{"formula": "monoclinic ZrO2", "sg": "P21/c", "case": "Co on Zr's site, charge -1, spin 2, about C1 symmetry, nucleus: O with 1 Co at 1.95 Å and 2 Zr at 2.08 to 2.14 Å, 1.95 Å from the atom with the most spin", "xc": "PBEsol on HSE06 geometries", "isotropic ¹⁷O hyperfine constant A_iso [MHz]": -16.1, "anisotropic ¹⁷O hyperfine coupling constant b (A∥ = a + 2b) [MHz]": 4.01, "¹⁷O quadrupole coupling constant [MHz]": -2.43, "Voronoi spin population of the atom [electrons]": 0.204}
{"formula": "alpha-aluminum oxide", "sg": "R-3c", "case": "copper-magnesium pair (Cu_i–Mg_Al), charge +1, spin 1/2, about C1 symmetry, nucleus: O with 3 Al at 1.87 to 2.08 Å, 1 Cu at 1.94 Å and 1 Mg at 2.08 Å, 1.94 Å from the atom with the most spin", "xc": "PBEsol on HSE06 geometries", "isotropic ¹⁷O hyperfine constant A_iso [MHz]": -29.3, "anisotropic ¹⁷O hyperfine coupling constant b (A∥ = a + 2b) [MHz]": -18.7, "Voronoi spin population of the atom [electrons]": 0.107}
{"formula": "baddeleyite-type hafnia", "case": "copper-tin pair (Cu_i–Sn_Hf), charge 0, spin 1/2, about C1 symmetry, nucleus: O with 2 Hf at 2.02 to 2.12 Å and 1 Sn at 2.17 Å, 2.17 Å from the atom with the most spin", "xc": "PBEsol on HSE06 geometries", "remark": "this charge is never the stable one", "isotropic ¹⁷O hyperfine constant A_iso [MHz]": -78.1, "anisotropic ¹⁷O hyperfine coupling constant b (A∥ = a + 2b) [MHz]": -11.8, "¹⁷O quadrupole coupling constant [MHz]": -1.88, "Voronoi spin population of the atom [electrons]": 0.081}
{"formula": "ordered Hf0.5Zr0.5O2", "sg": "Pc", "case": "oxygen-tantalum pair (O_i–Ta_Hf), polar orthorhombic phase, Hf and Zr in alternate (001) planes, charge -2, spin 1/2, about C1 symmetry, nucleus: O with 2 Zr at 2.01 to 2.17 Å and 1 Ta at 2.10 Å, 2.1 Å from the atom with the most spin", "xc": "r2SCAN on HSE06 geometries", "remark": "in a test radical the isotropic part was over 25% off the all-electron value", "isotropic ¹⁷O hyperfine constant A_iso [MHz]": -2.48, "anisotropic ¹⁷O hyperfine coupling constant b (A∥ = a + 2b) [MHz]": -4.32}